Task: estimate the DFT-HSE06 result for an O vacancy near the interface of SiO2 on Si0.75Ge0.25(110) strained to Si (3.4 Å into the amorphous SiO2 from interface 2, at a site bonded to 2 Si) (remark: one site in one model; one charge is only metastable; its rebonding leaves an atom further out short of a bond; this method missed its lab check).
Answer: transition level above valence band of Si0.75Ge0.25 (+2/0) -0.43 eV, transition level below conduction band of Si0.75Ge0.25 (+2/0) 1.32 eV, transition level above valence band of amorphous SiO2 (+2/0) 3.44 eV and transition level below conduction band of amorphous SiO2 (+2/0) 4.04 eV